Relaxed structures from a DFT study of interstitial Ag in InAlP2 (P-4m2)

They can include metastable forms and reference structures, such as a clean host or a free molecule. Learned potentials proposed many of the starting structures, and made any amorphous part.

A periodic cell (AgAl24In24P48, charge +1), relaxed in r2SCAN:
97
Lattice="0 8.0328 11.3876 8.0328 -12.0491 0 8.0328 12.0491 0" pbc="T T T"
In 4.104 -0.083 0.002
In 15.981 -0.081 0.002
In 8.05 0 0.005
In 12.035 0 0.006
Ag 2.003 2.01 0.018
In 8.049 4.018 0.002
In 12.033 4.019 0.003
In 4.102 4.102 -0.001
P 8.044 2.009 1.545
P 12.036 2.009 1.546
P 7.986 -10.035 1.585
P 8.027 -5.992 1.569
P 4.019 -2.04 1.569
P 8.032 -2.003 1.555
P 12.048 -2.003 1.555
P 4.06 2.009 1.583
P 8.034 6.018 1.553
P 12.046 6.018 1.553
P 4.019 6.057 1.569
P 8.029 10.011 1.568
Al 10.039 -2.006 2.849
Al 6.01 -6.019 2.857
Al 10.039 -6.018 2.854
Al 6.033 -2.012 2.858
Al 2.006 2.011 2.918
Al 6.08 2.009 2.881
Al 10.039 2.01 2.854
Al 13.997 2.009 2.881
Al 6.035 6.031 2.855
Al 10.039 6.024 2.851
Al 6.013 10.038 2.857
Al 10.039 10.036 2.857
P 6.024 -4.017 4.149
P 10.042 -4.013 4.143
P 6.03 -0.003 4.149
P 10.042 0.001 4.141
P 14.053 -0.002 4.148
P 6.031 4.023 4.145
P 10.042 4.017 4.142
P 14.052 4.021 4.146
P 6.026 8.033 4.148
P 10.042 8.03 4.145
P 2.008 -0.012 4.156
P 2.009 4.033 4.155
In 8.034 -4.023 5.691
In 4.023 0.002 5.701
In 8.041 0.005 5.694
In 12.043 0.005 5.694
In 4.026 4.015 5.695
In 8.039 4.026 5.693
In 12.043 4.024 5.696
In 16.058 4.016 5.695
In 4.016 8.026 5.691
In 8.034 8.032 5.696
In 12.048 8.032 5.696
In 8.027 12.052 5.701
P 8.029 -6.027 7.244
P 8.019 -2.01 7.233
P 4.012 2.012 7.242
P 8.028 2.015 7.239
P 12.051 2.013 7.241
P 4.02 6.021 7.244
P 8.037 6.025 7.244
P 12.044 6.025 7.244
P 4.028 10.038 7.233
P 8.035 10.04 7.241
P 12.046 10.04 7.242
P 8.035 14.062 7.242
Al 6.016 -2.009 8.531
Al 10.039 -2.007 8.474
Al 6.017 2.021 8.53
Al 10.038 2.065 8.512
Al 2.007 5.97 8.514
Al 6.03 6.015 8.533
Al 10.039 6.034 8.541
Al 14.049 6.015 8.533
Al 6.029 10.04 8.531
Al 10.039 10.04 8.539
Al 6.027 14.069 8.531
Al 10.039 14.05 8.538
P 5.992 0.004 9.814
P 10.041 0.04 9.805
P 2.01 4.001 9.841
P 6.025 4.017 9.837
P 10.042 4.032 9.842
P 14.058 4.016 9.837
P 2.012 7.996 9.806
P 6.058 8.03 9.818
P 10.042 8.037 9.834
P 14.027 8.03 9.818
P 10.041 12.046 9.829
P 6.057 12.052 9.815
In 7.946 0.087 11.386
In 4.019 3.998 11.386
In 8.031 4.036 11.386
In 12.052 4.035 11.386
In 8.031 16.048 11.385

A periodic cell (AgAl24In24P48, charge -1), relaxed in r2SCAN with forces of up to 0.15 eV/Å left:
97
Lattice="0 8.0328 11.3876 8.0328 -12.0491 0 8.0328 12.0491 0" pbc="T T T"
In 8.044 -8.033 0.012
In 8.021 -4.005 0
In 4.019 -0.024 0.011
In 8.039 -0.008 0.022
In 12.041 -0.016 0.024
In 8.035 8.053 0.029
In 8.024 12.037 0.004
P 8.028 -6.014 1.548
P 12.091 -2.054 1.519
P 3.966 -2.045 1.524
P 3.949 2.045 1.468
P 8.002 2.025 1.543
P 12.1 2.067 1.462
P 4.011 6.027 1.532
P 12.04 6.031 1.542
P 8.018 -10.052 1.551
P 8.012 -2.017 1.565
P 8.029 6.025 1.551
P 8.023 10.051 1.581
Al 10.106 2.06 2.73
Al 6.015 -6.019 2.835
Al 10.039 -6.016 2.839
Al 5.957 -2.015 2.817
Al 10.078 -2.042 2.769
Al 1.992 2.005 2.837
Al 5.913 2.018 2.785
Al 14.044 1.997 2.845
Al 6.011 6.025 2.834
Al 10.039 6.026 2.845
Al 10.03 10.047 2.864
Al 6.014 10.059 2.875
P 10.371 0.019 3.847
P 5.753 0.008 3.997
P 6.01 -4.015 4.128
P 10.048 -4.007 4.136
Ag 8.05 0.363 4.128
P 2.009 4.019 4.128
P 6.005 4.012 4.111
P 10.055 4.012 4.122
P 14.059 4.019 4.125
P 6.026 8.028 4.138
P 10.039 8.03 4.147
P 2.007 0.005 4.154
P 13.997 0.011 4.173
In 8.025 4.014 5.647
In 8.033 -8.034 5.681
In 8.022 -4.014 5.668
In 4.015 4.017 5.684
In 12.063 4.04 5.683
In 4.027 8.017 5.693
In 8.03 8.034 5.701
In 12.049 8.044 5.698
In 8.004 12.041 5.661
In 3.988 0.01 5.761
In 12.002 0.002 5.865
In 9.135 -0.036 6.569
P 8.032 -6.029 7.221
P 4.011 6.011 7.246
P 8.033 6.017 7.226
P 12.042 6.038 7.247
P 8.036 10.045 7.242
P 8.038 14.046 7.213
P 3.999 2.031 7.261
P 7.982 2.133 7.302
P 12.088 2.09 7.289
P 4.058 9.966 7.3
P 12.026 10.035 7.269
P 7.973 -2.157 7.352
Al 6.008 2.042 8.546
Al 10.025 2.069 8.541
Al 1.995 6.008 8.535
Al 6.027 6.018 8.536
Al 10.031 6.034 8.545
Al 14.062 6.034 8.53
Al 6.06 14.084 8.537
Al 10.016 14.056 8.532
Al 10.035 -2.067 8.567
Al 5.988 -2.032 8.578
Al 6.052 10.01 8.565
Al 10.024 10.043 8.555
P 6.054 0.019 9.807
P 10.008 0.012 9.799
P 1.979 4.003 9.828
P 14.096 4.029 9.829
P 10.034 8.036 9.847
P 6.017 12.058 9.814
P 10.032 12.06 9.833
P 6.009 4.03 9.854
P 10.049 4.052 9.87
P 2.014 7.983 9.867
P 6.039 8.009 9.859
P 14.036 8.012 9.861
In 3.978 12.082 11.334
In 12.082 12.1 11.329
In 3.986 4.007 11.367
In 12.088 4.004 11.357
In 8.013 12.065 11.371

A periodic cell (AgAl24In24P48, atomic moments summing to 0.4 μB), relaxed in r2SCAN:
97
Lattice="0 8.0328 11.3876 8.0328 -12.0491 0 8.0328 12.0491 0" pbc="T T T"
In 8.042 -8.03 0.013
In 8.027 -4.01 0.013
In 4.021 -0.031 0.011
In 12.046 -0.019 0.005
In 8.037 8.04 0.019
In 8.026 12.039 0.01
P 3.968 -2.06 1.511
P 12.085 -2.04 1.525
P 3.942 2.044 1.456
P 12.093 2.042 1.481
P 4.013 6.026 1.536
P 12.043 6.021 1.539
P 8.022 -10.045 1.55
P 8.025 -6.023 1.558
P 8.02 -2.004 1.575
P 8.013 2.01 1.55
P 8.027 6.024 1.56
P 8.026 10.041 1.569
Al 6.012 -6.022 2.841
Al 10.04 -6.027 2.839
Al 10.087 -2.052 2.798
Al 5.946 -2.024 2.812
Al 1.995 2 2.836
Al 5.891 2.023 2.777
Al 14.054 2.002 2.844
Al 10.119 2.058 2.771
Al 6.009 6.026 2.842
Al 10.043 6.033 2.842
Al 6.022 10.037 2.861
Al 10.034 10.041 2.854
Ag 8.021 0.347 3.891
P 5.719 0.003 3.988
P 10.367 0.002 3.975
P 6.008 -4.016 4.132
P 10.052 -4.021 4.14
P 2.021 0 4.15
P 2.004 4.011 4.127
P 5.997 4.006 4.114
P 10.058 4.018 4.124
P 14.056 4.014 4.126
P 6.025 8.026 4.148
P 10.036 8.032 4.146
P 14.054 -0.002 4.15
In 8.024 4.018 5.64
In 8.024 -4.032 5.659
In 4.005 4.014 5.686
In 12.062 4.029 5.688
In 4.023 8.019 5.7
In 8.032 8.028 5.703
In 12.046 8.031 5.695
In 8.04 12.04 5.671
In 8.031 16.055 5.681
In 3.982 0.01 5.781
In 12.139 0.005 5.838
In 8.898 -0.033 6.383
P 8.026 -6.035 7.22
P 4.007 6.011 7.244
P 8.028 6.009 7.229
P 12.044 6.025 7.244
P 8.028 10.043 7.242
P 8.032 14.044 7.223
P 8.006 -2.16 7.344
P 4.007 2.034 7.272
P 8.018 2.134 7.314
P 12.058 2.062 7.288
P 4.024 9.992 7.288
P 12.034 10.024 7.266
Al 1.992 6.011 8.531
Al 6.021 6.012 8.532
Al 10.031 6.028 8.537
Al 14.059 6.025 8.531
Al 10.024 10.031 8.547
Al 6.049 14.072 8.544
Al 10.016 14.051 8.537
Al 10.037 -2.068 8.589
Al 5.991 -2.021 8.576
Al 6.012 2.023 8.56
Al 10.03 2.073 8.579
Al 6.037 10.017 8.558
P 6.046 0.01 9.822
P 10.006 0.011 9.796
P 1.978 4.002 9.818
P 14.086 4.021 9.831
P 6.029 8.01 9.845
P 10.038 8.028 9.839
P 14.049 8.015 9.848
P 10.03 12.044 9.829
P 6.018 12.052 9.821
P 6.022 4.022 9.852
P 10.05 4.059 9.88
P 2.017 7.982 9.872
In 3.977 12.086 11.333
In 12.066 12.08 11.347
In 3.983 3.994 11.354
In 12.085 4.01 11.374
In 8.035 8.022 11.386
In 8.022 12.07 11.377

A periodic cell (AgAl24In24P48, charge -1), relaxed in r2SCAN with forces of up to 0.11 eV/Å left:
97
Lattice="0 8.0328 11.3876 8.0328 -12.0491 0 8.0328 12.0491 0" pbc="T T T"
In 8.037 -4.006 0.001
In 12.057 -4.005 0.005
In 8.026 8.024 -0.001
In 8.066 0.006 0.072
In 8.08 12.057 0.179
In 2.893 0.02 0.878
P 12.042 -1.994 1.542
P 12.043 2.003 1.515
P 4.019 6.028 1.531
P 8.038 6.015 1.548
P 12.051 6.032 1.515
P 7.985 -9.949 1.601
P 8.04 -6.01 1.551
P 4.066 -2.118 1.623
P 8.051 -2.018 1.576
P 8.055 2.032 1.567
P 4.073 2.146 1.616
P 7.985 9.967 1.611
Al 6.015 -6.013 2.829
Al 10.051 -6.007 2.849
Al 10.066 2.01 2.837
Al 14.014 2.039 2.84
Al 6.022 6.026 2.842
Al 10.055 6.02 2.833
Al 6.045 -2.024 2.872
Al 10.056 -2.003 2.859
Al 6.048 2.041 2.86
Al 2.017 2.076 2.85
Al 5.99 10.015 2.87
Al 10.045 9.999 2.861
P 2.028 0.02 4.112
P 6.004 0.017 4.121
P 10.054 0.012 4.138
P 14.072 0.014 4.119
P 10.078 4.011 4.121
P 14.008 4.03 4.129
P 6.037 -4.032 4.157
P 10.05 -4.007 4.154
P 6.052 4.036 4.159
P 1.999 4.061 4.173
P 6.014 8.016 4.162
P 10.037 7.995 4.165
In 8.012 0.041 5.644
In 8.038 -4.021 5.704
In 4.005 0.005 5.697
In 12.076 0.016 5.675
In 4.032 4.027 5.682
In 8.078 4.004 5.665
In 12.045 4.043 5.724
In 16.018 4 5.651
In 4.015 8.023 5.716
In 8.034 8.018 5.699
In 12.055 8.026 5.694
In 8.066 12.081 5.656
P 7.979 -6.069 7.186
P 7.991 -1.956 7.17
P 4.019 2.022 7.235
P 8.043 2.012 7.234
P 12.052 2.012 7.243
P 8.1 5.988 7.203
P 12.065 10.037 7.239
P 4.043 10.062 7.229
P 8.089 10.072 7.177
P 8.037 14.069 7.229
P 4.042 6.01 7.257
P 12.057 6.042 7.272
Al 10 -1.968 8.433
Al 1.953 5.983 8.442
Al 6.035 -2.018 8.543
Al 6.031 2.018 8.524
Al 10.043 2.007 8.54
Al 6.118 6.017 8.496
Al 10.054 10.04 8.529
Al 6.107 10.054 8.48
Al 6.034 14.066 8.527
Al 10.041 14.069 8.532
Al 10.053 6.034 8.558
Al 14.066 6.044 8.561
P 1.682 8.033 9.537
P 6.321 8.041 9.675
P 6.03 0.009 9.815
P 10.034 -0.009 9.818
P 2 4.028 9.824
P 6.046 4.024 9.815
P 10.047 4.016 9.839
P 14.062 4.018 9.833
Ag 4.008 7.913 9.821
P 10.047 8.042 9.847
P 6.047 12.051 9.802
P 10.043 12.054 9.819
P 14.123 8.04 9.869
In 12.08 8.032 11.35
In 4.033 12.055 11.343
In 8.023 0.022 11.376
In 4.028 4.036 11.35
In 8.038 12.05 11.375
In 12.053 12.052 11.369

A periodic cell (AgAl12In12P24, charge -1), relaxed in r2SCAN with forces of up to 0.19 eV/Å left:
49
Lattice="-4.0164 -8.0328 -5.6938 4.0164 -8.0328 5.6938 -8.0328 4.0164 5.6938" pbc="T T T"
Al -2.039 -10.145 -2.787
Al -2.005 -6.153 -2.822
Al -6.046 -6.12 -2.766
P -1.828 -4.154 -1.632
P -2.05 -12.145 -1.499
P -6.026 -8.121 -1.49
P -2.039 -8.14 -1.512
P -6.135 -4.138 -1.499
In -3.864 -2.819 -0.941
In -0.028 -8.12 0.036
In -0.05 -12.142 0.062
In -4.032 -8.083 0.073
In -8.126 -4.157 0.055
In -0.013 -4.11 0.094
In -0.05 -0.057 0.062
Ag -5.169 -4.156 0.966
P -0.029 -14.138 1.632
P -4.023 -10.099 1.616
P -0.005 -10.128 1.575
P -8.058 -6.144 1.636
P -0.022 -6.126 1.619
P -8.044 -2.128 1.578
P -0.027 -2.079 1.605
P -4.036 -6.179 1.677
P -4.047 -1.973 1.714
Al -6.045 -10.143 2.886
Al -2.009 -10.123 2.93
Al -6.023 -6.201 2.935
Al -2.054 -6.102 2.909
Al 2.002 -6.11 2.894
Al -6.061 -2.066 2.936
Al -2.022 -2.083 2.911
P -6.096 -12.139 4.194
P -6.075 -8.185 4.233
P -2.046 -8.087 4.201
P 2.003 -8.112 4.176
P -6.053 -4.13 4.174
P -2.005 -4.085 4.18
P -6.047 -0.06 4.223
In -4.042 -8.134 5.742
In -4.021 -4.078 5.696
In -4.017 -0.084 5.736
In -0.037 -8.024 5.761
In -0.026 -4.061 5.766
P -3.972 -6.083 7.231
P -0.003 -6.051 7.319
P -4.036 -2.095 7.279
Al -5.954 -6.115 8.514
Al -2.019 -6.105 8.594

A periodic cell (AgAl12In12P24, atomic moments summing to 0.3 μB), relaxed in r2SCAN:
49
Lattice="-4.0164 -8.0328 -5.6938 4.0164 -8.0328 5.6938 -8.0328 4.0164 5.6938" pbc="T T T"
Al -2.11 -10.033 -2.852
Al -6.077 -6.013 -2.871
Al -2.088 -6.035 -2.831
P -6.088 -8.021 -1.585
P -2.071 -8.037 -1.552
P -6.082 -4.006 -1.583
P -2.054 -4.009 -1.579
P -2.067 -12.021 -1.541
In -8.091 -4.026 -0.052
In -0.055 -12.036 0.001
In -4.089 -8.046 -0.027
In -0.046 -8.036 -0.023
In -4.072 -3.983 -0.04
In -0.044 -3.987 -0.033
P -0.05 -14.047 1.543
P -0.045 -10.024 1.546
P -8.17 -6.011 1.508
P -4.07 -6.011 1.478
P 0.035 -6.006 1.499
P -4.076 -1.995 1.53
P -0.074 -1.997 1.529
P -4.067 -10.019 1.556
P -8.089 -2.122 1.614
Al -6.17 -6.019 2.731
Al -1.958 -6.011 2.734
Al -2.053 -10.029 2.829
Al 1.961 -10.023 2.837
Al -2.072 -1.993 2.82
Al -6.043 -10.006 2.869
Al 1.974 -5.989 2.875
Al -6.055 -2.016 2.85
P -6.086 -12.031 4.117
P -2.05 -8.023 4.128
P 1.967 -8.014 4.127
P -6.061 -4.012 4.138
P -2.049 -3.994 4.125
P -6.084 0.008 4.101
P -6.07 -8.006 4.152
Ag -4.058 -6.014 4.22
In -4.08 0.042 5.638
In -0.038 -8.014 5.683
In 3.969 -8.016 5.684
In -0.052 -3.986 5.698
In -4.051 -8.177 5.841
In -4.049 -3.828 5.826
P -4.056 -5.998 7.249
P -0.051 -6.006 7.229
P -4.044 -1.859 7.307
Al -2.048 -6.007 8.527

A periodic cell (AgAl12In12P24, charge +1), relaxed in HSE06:
49
Lattice="-4.0164 -8.0328 -5.6938 4.0164 -8.0328 5.6938 -8.0328 4.0164 5.6938" pbc="T T T"
Al -2.026 -10.053 -2.822
Al -6.095 -6.053 -2.795
Al -2.02 -6.046 -2.753
P -2.052 -12.068 -1.544
P -6.038 -8.059 -1.524
P -2.022 -8.064 -1.512
P -6.013 -4.033 -1.536
P -2.014 -4.025 -1.513
In -0.098 -11.992 0.023
In -4.033 -8.046 0.025
In -0.011 -8.038 0.028
In -7.968 -4.103 0.03
In -4.016 -4.037 0.031
In -0.005 -4.047 0.028
In -0.091 -0.097 0.022
P -0.056 -14.077 1.609
P -4.02 -10.06 1.557
P -0.021 -10.035 1.584
P -8.046 -6.067 1.586
P -4.023 -6.042 1.568
P -0.015 -6.041 1.572
P -0.015 -2.051 1.585
P -7.999 -2.021 1.614
P -4.014 -2.027 1.567
Al -6.038 -10.06 2.803
Al -6.026 -5.995 2.848
Al -2.032 -10.055 2.87
Al 1.984 -10.067 2.874
Al -2.018 -6.035 2.866
Al 1.989 -6.043 2.863
Al -5.974 -2.028 2.905
Al -2.022 -2.034 2.879
P -6.038 -12.101 4.134
P 1.97 -8.052 4.15
P -6.041 -8.019 4.135
P -2.003 -8.047 4.153
P -6.035 -4.031 4.181
P -2.029 -4.039 4.168
P -6.032 -0.023 4.18
Ag -6.041 -10.058 5.737
In -0.014 -8.057 5.72
In -3.954 -7.975 5.721
In -4.024 -4.027 5.717
In -0.029 -4.035 5.713
In -4.021 -0.026 5.717
P -4.039 -6.016 7.282
P -0.026 -6.044 7.253
P -4.044 -2.026 7.258
Al -2.021 -6.092 8.545

A periodic cell (AgAl12In12P24, net moment 1 μB), relaxed in HSE06:
49
Lattice="-4.0164 -8.0328 -5.6938 4.0164 -8.0328 5.6938 -8.0328 4.0164 5.6938" pbc="T T T"
Al -6.132 -6.01 -2.939
Al -2.012 -10.011 -2.812
Ag -4.046 -3.654 -1.818
P -1.699 -3.994 -1.705
P -6.055 -7.94 -1.561
P -2.029 -12.033 -1.542
P -1.994 -7.994 -1.538
In -4.048 -7.945 -0.068
In -0.022 -12.04 -0.002
In -8.033 -8.006 0.002
In 0.007 -7.988 0.01
In -8.062 -4.015 0.051
In 0.081 -3.975 0.151
In -3.136 -4.011 0.694
P -4.125 -9.963 1.428
P -0.035 -10.024 1.544
P -8.02 -1.986 1.523
P -0.025 -14.041 1.551
P -8.054 -6.021 1.575
P -0.006 -6.032 1.605
P 0 -1.926 1.597
P -4.051 -6.117 1.652
P -4.04 -1.879 1.653
Al -2.17 -10.021 2.741
Al -6.049 -10.023 2.834
Al -10.017 -2.02 2.799
Al -6.07 -6.013 2.887
Al -2.025 -6.049 2.898
Al 2.012 -6.015 2.866
Al -6.062 -1.976 2.886
Al -2.013 -1.929 2.891
P -2.335 -12.036 3.942
P -6.027 -12.033 4.137
P -2.039 -8.087 4.116
P 2.013 -8.032 4.139
P -2.007 -3.983 4.113
P -6.055 -8.03 4.155
P -6.034 -3.993 4.156
P -6.04 0.035 4.174
In -0.034 -8.081 5.625
In -8.024 -12.024 5.676
In -4.027 -8.017 5.67
In -3.996 -3.963 5.662
In -0.032 -4.005 5.688
P -0.079 -6.068 7.142
P -3.983 -5.981 7.172
P -4.036 -1.983 7.237
Al -5.96 -5.96 8.463
Al -2.017 -6.01 8.532

A periodic cell (AgAl12In12P24, charge -1), relaxed in HSE06 with forces of up to 0.18 eV/Å left:
49
Lattice="-4.0164 -8.0328 -5.6938 4.0164 -8.0328 5.6938 -8.0328 4.0164 5.6938" pbc="T T T"
Al -6.129 -6.019 -2.939
Al -1.999 -9.989 -2.802
P -1.701 -3.995 -1.861
P -6.067 -7.946 -1.556
Ag -4.022 -3.602 -1.606
P -2.027 -12.033 -1.548
P -1.999 -7.968 -1.535
In -4.058 -7.921 -0.06
In -0.034 -12.049 0.012
In -8.048 -4.024 0.026
In -0.087 -3.983 0.178
In -2.928 -4.006 0.86
P -4.111 -9.956 1.428
P -0.05 -14.069 1.524
P -0.05 -10.022 1.528
P -8.022 -2.002 1.502
P 0.032 -6.061 1.619
P -8.051 -6.018 1.574
P 0.031 -1.912 1.609
P -4.086 -6.103 1.655
P -4.079 -1.876 1.657
Al -2.157 -10.032 2.749
Al -10.041 -2.019 2.748
Al -6.039 -10.02 2.828
Al -6.074 -6.028 2.894
Al -2.023 -6.049 2.87
Al -6.079 -1.94 2.892
Al -2.016 -1.92 2.861
P -2.301 -12.045 3.943
P -6.023 -12.037 4.121
P -2.035 -8.086 4.11
P 2.018 -8.064 4.128
P -6.038 -3.984 4.14
P -1.985 -3.973 4.102
P -6.066 -8.041 4.174
P -6.118 0.044 4.22
In -0.033 -8.097 5.626
In -3.984 -3.948 5.631
In -4.022 -8.015 5.672
In -8.023 -3.974 5.698
In -0.027 -4.005 5.694
In -4.054 0.035 5.68
P -0.082 -6.073 7.142
P -3.967 -5.956 7.146
P -4.025 -1.98 7.229
Al -5.969 -5.978 8.406
Al -2.022 -6.03 8.536
Al -6 -2.019 8.567
In -4.004 -4.016 11.353

A periodic cell (AgAl12In12P24, charge +3), relaxed in HSE06:
49
Lattice="-4.0164 -8.0328 -5.6938 4.0164 -8.0328 5.6938 -8.0328 4.0164 5.6938" pbc="T T T"
Al -5.99 -6.098 -2.861
Al -1.97 -10.168 -2.642
Al -1.95 -5.889 -2.648
P -5.859 -4.035 -1.631
P -6.005 -8.033 -1.496
P -1.983 -12.158 -1.436
P -1.978 -8.025 -1.435
P -1.965 -3.906 -1.435
In -7.875 -4.026 -0.224
In -4.029 -12.06 0.037
In -4.023 -8.028 0.053
In -3.981 -4.013 0.068
Ag -10.016 -4.012 1.539
P -8.053 -2.023 1.548
P 0.102 -14.099 1.607
P -3.993 -10.053 1.562
P 0.04 -10.066 1.557
P -8.066 -6.006 1.564
P -4.01 -6.023 1.582
P 0.014 -5.997 1.581
P -3.999 -1.995 1.579
P 0.07 -1.978 1.63
Al -6.008 -10.029 2.814
Al -1.978 -10.022 2.815
Al -6.011 -2.044 2.843
Al -6.017 -5.981 2.85
Al -2.003 -6.014 2.861
Al -2.004 -1.982 2.879
P -6.014 -12.063 4.089
P -6.028 -8.023 4.096
P -1.999 -8.04 4.141
P 1.901 -8.038 4.094
P -1.969 -4.008 4.147
P -6.028 -0.015 4.104
P -6.01 -4.008 4.158
In -4.032 -8.027 5.627
In -4.045 -0.008 5.65
In -7.956 -8.059 5.698
In -0.043 -8.044 5.718
In -7.965 -4.006 5.733
In -3.987 -4.013 5.661
In -7.949 0.022 5.718
P -3.996 -6.039 7.223
P -4.008 -2 7.235
P 0.038 -6.041 7.251
Al -1.983 -6.052 8.503
Al -5.993 -6.031 8.521
Al -6.008 -2.007 8.528
In -4.132 -4.039 11.195

A periodic cell (AgAl12In12P24, charge +2, net moment 1 μB), relaxed in HSE06:
49
Lattice="-4.0164 -8.0328 -5.6938 4.0164 -8.0328 5.6938 -8.0328 4.0164 5.6938" pbc="T T T"
Al -5.991 -6.084 -2.859
Al -1.98 -10.167 -2.679
Al -1.963 -5.895 -2.682
P -5.865 -4.031 -1.627
P -1.99 -12.144 -1.451
P -6.001 -8.036 -1.514
P -1.98 -8.028 -1.458
P -1.967 -3.92 -1.455
In -7.859 -4.022 -0.189
In -4.03 -12.059 0.042
In -4.021 -8.033 0.047
In -3.976 -4.012 0.068
P 0.028 -10.058 1.546
Ag -10.008 -4.014 1.525
P 0.075 -14.088 1.579
P -3.997 -10.049 1.562
P -8.045 -6.016 1.562
P -4.005 -6.027 1.572
P 0.01 -6.008 1.568
P -8.033 -2.016 1.554
P -3.996 -1.997 1.575
P 0.049 -1.987 1.597
Al -6.007 -10.037 2.833
Al -1.981 -10.02 2.824
Al -6.008 -5.996 2.855
Al -2 -6.018 2.863
Al -6.001 -2.031 2.853
Al -1.997 -1.994 2.876
P -6.013 -12.062 4.118
P -6.021 -8.028 4.113
P -2 -8.036 4.143
P 1.903 -8.036 4.087
P -1.976 -4.011 4.15
P -6.018 -0.009 4.123
P -6.004 -4.012 4.156
In 3.887 -8.048 5.531
In -7.967 -8.052 5.702
In -4.023 -8.029 5.651
In -0.037 -8.038 5.724
In -7.969 -4.009 5.725
In -3.987 -4.016 5.678
In -7.958 0.014 5.721
In -4.025 -0.008 5.666
P -3.996 -6.036 7.233
P -4.003 -2.003 7.24
P 0.03 -6.036 7.256
Al -6.003 -6.03 8.515
Al -1.985 -6.045 8.522
Al -6.012 -2.003 8.521

A periodic cell (AgAl12In12P24, charge +1), relaxed in DD-RSH-CAM:
49
Lattice="-4.0164 -8.0328 -5.6938 4.0164 -8.0328 5.6938 -8.0328 4.0164 5.6938" pbc="T T T"
Al -2.026 -10.052 -2.822
Al -6.097 -6.053 -2.794
Al -2.02 -6.045 -2.751
P -2.054 -12.067 -1.551
P -6.038 -8.059 -1.529
P -2.021 -8.064 -1.517
P -6.011 -4.033 -1.543
P -2.014 -4.025 -1.519
In -0.099 -11.991 0.023
In -4.033 -8.046 0.024
In -0.011 -8.038 0.028
In -7.966 -4.104 0.03
In -4.016 -4.037 0.032
In -0.005 -4.047 0.029
In -0.093 -0.098 0.022
P -0.058 -14.077 1.615
P -4.02 -10.06 1.562
P -0.022 -10.034 1.591
P -8.047 -6.068 1.592
P -4.023 -6.042 1.574
P -0.015 -6.042 1.578
P -0.016 -2.052 1.592
P -7.997 -2.021 1.621
P -4.013 -2.027 1.572
Al -6.038 -10.06 2.802
Al -6.026 -5.994 2.848
Al -2.033 -10.055 2.871
Al 1.983 -10.068 2.874
Al -2.017 -6.035 2.866
Al 1.989 -6.043 2.863
Al -5.972 -2.028 2.907
Al -2.022 -2.034 2.88
P -6.037 -12.103 4.127
P 1.969 -8.052 4.143
P -6.041 -8.017 4.128
P -2.001 -8.046 4.147
P -6.034 -4.031 4.176
P -2.03 -4.039 4.162
P -6.031 -0.024 4.175
Ag -6.041 -10.058 5.737
In -0.013 -8.057 5.72
In -3.952 -7.973 5.721
In -4.023 -4.027 5.717
In -0.029 -4.035 5.713
In -4.02 -0.026 5.717
P -4.04 -6.015 7.288
P -0.027 -6.044 7.258
P -4.045 -2.026 7.263
Al -2.021 -6.093 8.544

A periodic cell (AgAl12In12P24, net moment 1 μB), relaxed in DD-RSH-CAM:
49
Lattice="-4.0164 -8.0328 -5.6938 4.0164 -8.0328 5.6938 -8.0328 4.0164 5.6938" pbc="T T T"
Al -6.135 -6.007 -2.939
Al -2.013 -10.011 -2.81
Ag -4.047 -3.655 -1.819
P -1.691 -3.994 -1.705
P -6.056 -7.939 -1.569
P -2.029 -12.034 -1.547
P -1.993 -7.993 -1.544
In -4.048 -7.943 -0.073
In -0.022 -12.039 0
In -8.031 -8.007 0.003
In -8.068 -4.015 0.055
In 0.089 -3.975 0.154
In -3.129 -4.013 0.692
P -4.128 -9.961 1.43
P -0.036 -10.019 1.549
P -8.021 -1.984 1.531
P -0.027 -14.042 1.558
P -8.055 -6.023 1.582
P -0.006 -6.032 1.612
P -0.001 -1.924 1.604
P -4.051 -6.116 1.655
P -4.041 -1.882 1.654
Al -2.174 -10.025 2.739
Al -6.049 -10.022 2.835
Al -10.018 -2.018 2.801
Al -2.025 -6.051 2.9
Al -6.07 -6.013 2.887
Al 2.012 -6.016 2.867
Al -6.061 -1.977 2.885
Al -2.014 -1.928 2.891
P -2.343 -12.036 3.942
P -6.027 -12.032 4.131
P -2.04 -8.091 4.108
P -6.055 -8.029 4.15
P 2.014 -8.034 4.133
P -6.032 -3.993 4.15
P -2.006 -3.983 4.105
P -6.036 0.034 4.168
In -0.035 -8.082 5.622
In -8.024 -12.023 5.677
In -4.027 -8.017 5.669
In -8.024 -3.969 5.703
In -3.995 -3.962 5.662
In -0.032 -4.005 5.687
P -0.081 -6.07 7.145
P -3.981 -5.982 7.177
P -4.037 -1.983 7.244
Al -5.958 -5.962 8.461
Al -2.016 -6.01 8.533

A periodic cell (AgAl12In12P24, charge -1), relaxed in DD-RSH-CAM with forces of up to 0.16 eV/Å left:
49
Lattice="-4.0164 -8.0328 -5.6938 4.0164 -8.0328 5.6938 -8.0328 4.0164 5.6938" pbc="T T T"
Al -6.133 -6.016 -2.939
Al -2 -9.988 -2.799
P -1.693 -3.995 -1.859
P -2.027 -12.033 -1.553
P -6.069 -7.943 -1.564
Ag -4.025 -3.599 -1.605
P -1.997 -7.966 -1.54
In -4.059 -7.919 -0.064
In -0.034 -12.049 0.014
In -8.052 -4.025 0.031
In -0.074 -3.983 0.178
In -2.926 -4.008 0.857
P -4.115 -9.954 1.429
P -0.051 -14.069 1.532
P -0.051 -10.019 1.534
P -8.023 -2.001 1.51
P 0.032 -6.061 1.627
P -8.052 -6.02 1.582
P 0.031 -1.912 1.616
P -4.086 -6.101 1.657
P -4.079 -1.88 1.658
Al -2.162 -10.035 2.746
Al -6.039 -10.019 2.829
Al -10.043 -2.017 2.751
Al -2.023 -6.052 2.872
Al -6.074 -6.028 2.894
Al -6.079 -1.942 2.891
Al -2.016 -1.918 2.861
P -2.309 -12.046 3.942
P -6.023 -12.036 4.115
P -2.037 -8.091 4.102
P 2.018 -8.067 4.122
P -6.037 -3.984 4.134
P -1.984 -3.973 4.092
P -6.067 -8.04 4.169
P -6.114 0.043 4.214
In -0.033 -8.098 5.623
In -3.982 -3.946 5.63
In -4.021 -8.015 5.672
In -8.021 -3.972 5.698
In -0.028 -4.005 5.692
In -4.052 0.034 5.682
P -0.084 -6.076 7.145
P -3.965 -5.956 7.151
P -4.025 -1.981 7.235
Al -5.968 -5.981 8.405
Al -2.021 -6.029 8.537
Al -5.999 -2.02 8.569
In -4.003 -4.016 11.354
